Calculated properties

aqueous-phase [Fe(C6H4O2)(OH)(H2O)3], distorted octahedral, sextet, ligand bound by 2 phenolic O; ligand, in any protonation state: catecholate; ωB97M-V/SMD//B3LYP-D4 with no outer waters; lowest Wiberg bond order from Fe to the ligand's phenolic O: 0.41; highest Wiberg bond order from Fe to the ligand's phenolic O: 0.43; Fe–hydroxido Wiberg BO: 0.51; lowest Fe–H2O bond order (Wiberg): 0.13; highest WBI among the Fe–H2O bonds: 0.16
a-GaZnO (Ga:Zn = 5:1), O atom (neighbours Ga at 1.89 Å (which has 4 O), Ga at 1.89 Å (3 O), Ga at 1.90 Å (4 O); 3.35 Å from the defect) at an O vacancy holding one H (charge 0; as H on metal; the missing O was bonded to 3 Ga; nearest metals Ga at 1.7 Å, Ga at 1.9 Å, Ga at 2.1 Å, Ga at 3.4 Å and Ga at 3.5 Å); LAK on r²SCAN geometries (remark: not checked against measurements; a learned potential made the glass; it may ionize in a larger cell; this form is never the stable one in HSE06); isotropic component of the ¹⁷O hyperfine tensor: -64.8 MHz; principal ¹⁷O HFCC (smallest in magnitude): -59.3 MHz; intermediate-magnitude principal component of the oxygen-17 hyperfine interaction: -59.4 MHz; ¹⁷O hyperfine principal value (largest in magnitude): -75.8 MHz